DFT results

HSE06 gives monoclinic MoNi₃Cu₂Pd₂ (Pm) (m/n superlattice, m = 2, n = 2) a calculated band gap of 0.00 eV.
LAK gives orthorhombic Sr₂Y₂CuAgSeSTe₄ (Amm2) (m/n superlattice, m = 1, n = 1) a calculated band gap of 1.17 eV.
HSE06 gives tetragonal Bi₂TaVO₈ (I4̄m2) (m/n superlattice, m = 1, n = 1) a calculated band gap of 4.08 eV.
revPBE0 predicts that tetragonal AgCuCdSnSe₂S₂ (P4̄) (m/n superlattice, m = 2, n = 2) has a calculated band gap of 1.48 eV.
r²SCAN+D3(BJ) gives monoclinic LuTaS₄ (P2/m) a calculated band gap of 0.36 eV.
SCAN gives rhombohedral Mg₂ZrTiO₆ (R3) (m/n superlattice, m = 2, n = 2) a calculated band gap of 3.89 eV.
PBEsol predicts that orthorhombic Sr₄NiCo₃ (Pmm2) has a calculated band gap of 0.00 eV.
rev-vdW-DF2 gives hexagonal ReWTe₄ (P6̄m2) (m/n superlattice, m = 1, n = 1) a calculated band gap of 0.00 eV.
PBEsol+DMFT gives Cr6CoRh (Pm-3) (1 + 1 superlattice) a calculated band gap of 0.00 eV.
TASK gives orthorhombic In₃Ga₃P₄As₂ (C222) (m/n superlattice, m = 2, n = 2) a calculated band gap of 1.67 eV.
HSE03 gives Ru2Al3 (I4/mmm) a calculated band gap of 0.00 eV.
HSE03 predicts that Ba2SrBi2 (P-3m1) has a calculated band gap of 0.46 eV.
vdW-DF2 predicts that orthorhombic Mg₅Cd₅Y₂ (Pmmm) (m/n superlattice, m = 1, n = 1) has a calculated band gap of 0.00 eV.
HSE06 gives orthorhombic CsAuHgTe₂ (Cmme) a calculated band gap of 1.50 eV.
r2SCAN gives tetragonal CaCoRuSiGe (P4mm) (m/n superlattice, m = 1, n = 1) a calculated band gap of 0.00 eV.
r²SCAN50 predicts that trigonal Ba₂H₂O₂BrCl (P3m1) (m/n superlattice, m = 2, n = 2) has a calculated band gap of 8.55 eV.
WC gives tetragonal MoCoIr₂ (P4/mmm) a calculated band gap of 0.00 eV.
PBEsol gives tetragonal Mn₂Mo₂Fe (P4/n) (m/n superlattice, m = 2, n = 2) a calculated band gap of 0.00 eV.
Measurements on Ru (P63/mmc) find a band gap of 0 eV (hexagonal, a metal, no gap). HSE06 predicts that ruthenium (Ru) has a calculated band gap of 0.00 eV.
Measurements on Zr2Al (phase not stated) find a band gap of 0 eV (metallic, no gap). PBEsol gives orthorhombic Zr₂Al (Cmcm) a calculated band gap of 0.00 eV.
HSE06 gives monoclinic yttrium fluorosulfide (YSF) (C2/m) a calculated band gap of 3.98 eV.
In the lab, HfO2 (monoclinic, P21/c) shows a band gap of 6.0 eV (approximate). rSCAN predicts that orthorhombic hafnium oxide (HfO₂) (Pmn2₁) has a calculated band gap of 4.30 eV.
r²SCAN+SOC predicts that monoclinic MgHfNbC (P2/m) (m/n superlattice, m = 1, n = 1) has a calculated band gap of 0.00 eV.
TPSS predicts that trigonal NaAgCdSeS (P3m1) (m/n superlattice, m = 1, n = 1) has a calculated band gap of 0.00 eV.
HSE06 predicts that RhPt2AlGa (Cmmm) (1 + 1 superlattice) has a calculated band gap of 0.00 eV.
MS2 gives hexagonal titanium monoselenide (TiSe) (P6̄m2) a calculated band gap of 0.00 eV.
PBEsol predicts that monoclinic LuScNAs (P2₁/m) (m/n superlattice, m = 2, n = 2) has a calculated band gap of 0.00 eV.
HSE06 gives monoclinic In₂SeS (P2/m) (m/n superlattice, m = 1, n = 1) a calculated band gap of 1.83 eV.
LAK predicts that L12 Pt3Ag (Pm-3m) has a calculated band gap of 0.00 eV.
Experiment gives PbO (phase not stated) a band gap of 2.8 eV. HSE06 gives orthorhombic lead(II) oxide (PbO) (Pmn2₁) a calculated band gap of 2.55 eV.
Experiment gives Ta3Au (Pm-3n) a band gap of 0 eV (A15, a metal, no gap). r2SCAN predicts that A15 Ta₃Au has a calculated band gap of 0.00 eV.
OFR2 predicts that Zr2Sn2S4Se3Te (P3m1) (4 + 4 superlattice) has a calculated band gap of 0.00 eV.